[Ru(NH₃)(H₂O)₅]²⁺(aq), octahedral structure, 2S + 1 = 1 by B3LYP-D4/C-PCM with 12 explicit outer waters => mean Ru–N(ammine) distance 2.101 angstrom, mean Ru–O(aqua) distance 2.169 angstrom, no. of H-bonds donated to outer H₂O 11, number of hydrogen bonds accepted from outer-sphere water molecules 4
[Ru(NH₃)₃(H₂O)₃]²⁺(aq), octahedral structure, 2S + 1 = 1 by B3LYP-D4/C-PCM with 12 explicit outer waters => mean Ru–N(ammine) distance 2.113 angstrom, mean Ru–O(aqua) distance 2.198 angstrom, no. of H-bonds donated to outer H₂O 9, number of hydrogen bonds accepted from outer-sphere water molecules 3